Computed values

* HfCuGe (P63/mmc): r2SCAN E_f -0.48 eV/atom
* trigonal Sn2Ge13Si (P3m1): r²SCAN+rVV10 (remark: doubtful: it includes the strain energy of another functional's geometry) E_f 0.05 eV/atom
* tetragonal AuGa3As2Se2 (P-4m2): HSE06 E_f -0.43 eV/atom
* tetragonal Zn2CrS4 (I-42m): LDA (remark: doubtful: it includes the strain energy of another functional's geometry) E_f -0.55 eV/atom